We ran harmonic transition-state theory on RPBE//rev-vdW-DF2 on the reaction of adsorbed MoO$_{2}$I$_{2}$ with adsorbed BH$_{2}$ to form adsorbed MoO$_{2}$I and BH$_{2}$I on Mo(110) (remark: no saddle, and the path may rise further; a reactant or product has no intact minimum) and found that its log10 of the forward rate coefficient in s⁻¹ per surface site at 200 °C, for unit coverages of the reactants is -3.3, its log10 of the forward rate coefficient in s⁻¹ per surface site at 300 °C, for unit coverages of the reactants is -0.5 and its log10 of the forward rate coefficient in s⁻¹ per surface site at 400 °C, for unit coverages of the reactants is 1.4. When the reaction Ru(CH2C(CH)CH2)(cymene)* → Ru(cymene)* + CH2C(CH)CH2* on Ru(0001) (cymene: p-cymene) is calculated with harmonic transition-state theory on RPBE//rev-vdW-DF2, the log10 k$_{f}$(200 °C) in s⁻¹ is 9.2, the log10 k$_{f}$(300 °C) in s⁻¹ is 9.9, the log10 k$_{f}$(400 °C) in s⁻¹ is 10.3 and the log₁₀(k_−1/s⁻¹), reverse step, per site with θ = 1 for each reacting adsorbate, T = 300 °C is 8.6. When the reaction Rh(Me-amd)(CO)2* + O* → Rh(Me-amd)(CO)* + CO2* on Rh(111) (Me-amd: N,N'-dimethylacetamidinate) is calculated with harmonic transition-state theory on RPBE//rev-vdW-DF2 (remark: the saddle is only one stage's, and another may be higher; DFT didn't follow the whole path), the log10 of the forward rate coefficient in s⁻¹ per surface site at 200 °C, for unit coverages of the reactants is -1.6, the log10 of the forward rate coefficient in s⁻¹ per surface site at 300 °C, for unit coverages of the reactants is 1.1, the log10 of the forward rate coefficient in s⁻¹ per surface site at 400 °C, for unit coverages of the reactants is 3.0 and the log₁₀(k_−1/s⁻¹), reverse step, per site with θ = 1 for each reacting adsorbate, T = 300 °C is -2.7.